1. monoclinic SnEuF7(001) slab (P21, no. 4), 8.1 Å thick: HSE06 hybrid DFT calculated energy gap 4.84 eV
2. trigonal CuPd2Sc3 (P-3m1, no. 164), hafnium-for-scandium substitution (Hf_Sc) (next to 1 Cu and 7 Pd), 1/18 substitution: r2SCAN+SOC density of states within about 0.4 eV of the Fermi energy 0.675 states/eV per atom
3. hexagonal CdS, rhenium-for-cadmium substitution (Re_Cd), 1/18 substitution: r2SCAN meta-GGA unit-cell edge length a 4.154 Å, length of lattice vector c 6.751 Å, average nearest-neighbor distance at the 4-coordinate dopant site 2.291 Å, change in average atomic volume -0.683 %
4. monoclinic GaB2As2Sb (Cm, no. 8), neutral arsenic vacancy defect (Vac_As), simulation box of 30 atoms: DFT-LDA (remark: doubtful: a label or description may not fit the structure that was computed) density of states within about 0.4 eV of the Fermi energy 0.150 states/eV per atom
5. orthorhombic Sn5Nb (Pmma, no. 51), titanium-for-niobium substitution (Ti_Nb), 1/4 substitution: MACE-MPA-0 (machine-learned potential) (remark: doubtful: it relaxed to a cell whose proportions differ from the given one's by over 8%) substitution energy -0.49 eV
6. tetragonal InAu2AgSb2 (P-4m2, no. 115), lithium-for-silver substitution (Li_Ag), 1/4 substitution: DFT (PBEsol) substitution energy -1.46 eV
7. tetragonal AlIn2Te4 (I-42m, no. 121), zinc-for-indium substitution (Zn_In), 1/8 substitution: DFT (PBEsol) substitution energy -0.57 eV
8. AlIn2Se3 (P1), sheet, 1 layer: r2SCAN+D3(BJ) valence band maximum below the vacuum level 6.22 eV
9. tetragonal Na2FrSbS4(100) slab (I-42m, no. 121), 3.7 Å thick: HSE06 hybrid DFT calculated direct gap Eg,dir 3.223 eV
10. PtBiSe (P213), (001) surface, 6.4 Å film: HSE06 hybrid DFT (remark: doubtful: this k-mesh is coarse for a metal) valence band maximum below the vacuum level 4.85 eV
11. BaPdZnAl (R3m), (11-20) surface, 6.5 Å film: TASK vacuum work function 1.71 eV
12. Sn4TeS7 (P3m1): DFT-LDA (remark: doubtful: it includes the strain energy of another functional's geometry) formation energy per atom -0.45 eV per atom
13. orthorhombic In4IrSr (Pmma, no. 51), zinc-for-indium substitution (Zn_In) (next to 2 Ir), 1/16 substitution: r2SCAN meta-GGA density of states within about 0.4 eV of the Fermi energy 0.340 states/eV per atom
14. monoclinic NiMnPd6S8 (P2/m, no. 10): BEEF-vdW (remark: doubtful: it includes the strain energy of another functional's geometry) mixing energy relative to Pd3NiS4 and Pd3MnS4 in the P42/m structure -2.062 meV/atom
15. Ruddlesden-Popper Mn2Sr3O7: BEEF-vdW (remark: not the ground state) calculated gap between the highest occupied and lowest unoccupied levels 0.046 eV
16. orthorhombic Rh5Si2Ge (Pbam, no. 55): r2SCAN meta-GGA calculated energy gap 0.00 eV
17. HfPd5In4 (P4/mmm), (110) surface, 7.0 Å film: r2SCAN+SOC vacuum work function 4.42 eV
18. monoclinic ZnNi8Ir2 (C2/m, no. 12), platinum-for-iridium substitution (Pt_Ir), 1/6 substitution: DFT (PBEsol) density of states within about 0.4 eV of the Fermi energy 1.561 states/eV per atom
19. monoclinic GaIrCa2O6 (C2/m, no. 12), germanium-for-gallium substitution (Ge_Ga), 1/4 substitution: r2SCAN+rVV10 density of states within about 0.4 eV of the Fermi energy 0.305 states/eV per atom, DOS spin polarization near EF -72.40 %, net spin magnetization integrated over the cell 6.995 Bohr magnetons, largest single-site spin moment (m_max) 0.843 Bohr magnetons
20. Ba4Sc3O10 (I4/mmm), neutral O vacancy (site 2 of 4), 34-atom cell: r2SCAN meta-GGA density of states within about 0.4 eV of the Fermi energy 0.848 states/eV per atom
21. cubic Au4SrSb (F-43m, no. 216), neutral strontium on the antimony site (Sr_Sb), pure-element reservoirs, 24-atom supercell: OFR2 (remark: doubtful: it includes the strain energy of another functional's geometry) ΔEf -1.91 eV
22. AgPb2ClBr4 (C2/m), (100) surface, 11.9 Å film: MS1 valence band maximum below the vacuum level 6.45 eV
23. orthorhombic AlMo2SiGe2 (Amm2, no. 38): DFT (PBEsol) calculated energy gap 0.00 eV
24. SnZnGe2O6 (C2/c), (001) surface, 10.6 Å film: DFT (PBEsol) E_surf 0.46 J m⁻²
25. hexagonal GaInHf4N2(11-20) slab (P-6m2, no. 187), 8.0 Å thick: HSE06 hybrid DFT (remark: doubtful) density of states within about 0.2 eV of the Fermi energy 0.374 states/eV per atom
26. CoNi2Cu (R-3m), (11-20) surface, 3.7 Å film: r2SCAN+rVV10 vacuum work function 4.29 eV
27. monoclinic Ga2Y2Se (C2/m, no. 12): r2SCAN meta-GGA average volume per atom 22.3 Å³ per atom
28. CdHg3S2SeTe (Amm2): Stillinger-Weber (force field) average volume per atom 27.8 Å³ per atom
29. tetragonal Cu2La (I41/amd, no. 141): DFT (PBEsol) density of states within about 0.2 eV of the Fermi energy 0.650 states/eV per atom
30. triclinic W3Li4Na2O12 (P-1, no. 2): PBE0 (remark: doubtful: it includes the strain energy of another functional's geometry) mixing energy relative to Li2WO4 and Na2WO4 in the R-3 structure 11.87 meV/atom
31. CaY2Se4 (Imma), (110) surface, 8.7 Å film: DFT (PBEsol) valence band maximum below the vacuum level 5.17 eV
32. tetragonal TiHf4C5(100) slab (I4/m, no. 87), 7.2 Å thick: HSE06 hybrid DFT vacuum work function 3.74 eV